DFT results

[PET-OMAD-S (machine-learned potential)] Ca4Sn2N (I41/amd), (001) surface, 14.3 Å film: specific surface energy = 0.63 J m⁻²
[DFT-LDA] rutile GeO2, point defect Au_Ge, substitution level 1/16: total magnetization of the cell = 0.999 μB, largest on-site spin moment = 0.425 μB
[DFT-LDA] AcOH (R-3m), S substituting for O, 1 in 8: calculated widest gap in the density of states around E_F = 2.608 eV, calculated occupied-unoccupied gap = 2.608 eV
[PET-OMat-S (machine-learned potential)] VCr4Te8 (P-3m1), point defect Ti_Cr (8-fold site), substitution level 1/8: energy of substitution = -1.39 eV
[rev-vdW-DF2] La2Zn3Al6 (P31m), Zr substituting for La, 1 in 6 (remark: doubtful: it includes the strain energy of another functional's geometry): energy of substitution = 1.40 eV
[HSE06 hybrid DFT] InAgSe2 (R-3m): DOS within ~0.4 eV of E_F = 0.230 states/eV per atom
[HSE06 hybrid DFT] Al12RuFe3 (Amm2): formation energy from the elements = -0.22 eV per atom
[HSE06 hybrid DFT] In2MgSe4 (I-42m), (1 0 1) face, d_slab = 20.7 Å: mean nearest-neighbor separation = 2.559 Å, distance between the top and bottom atomic planes of the slab = 19.87 Å, minimum atomic pair distance r_min = 2.451 Å